Calculated properties

Cu₂ZnSiS₄ (Pmn2₁, no. 31), Ga dopant on a Cu site, doped with 25% gallium by mBEEF → calculated largest spacing between adjacent energy levels near the Fermi level 1.683 eV, calculated energy of the lowest unoccupied state relative to the highest occupied state 1.683 eV [measured: undoped Cu2ZnSiS4 (orthorhombic, wurtzite-derived, Pmn21): band gap 3.04 eV]
Sn₂Ge₃ (I4₁, no. 80), neutral Ge vacancy (next to 2 Ge and 2 Sn), cell size N_atoms = 30 by DFT-LDA → density of states N(E) averaged over approximately E_F ± 0.4 eV 0.217 states/eV per atom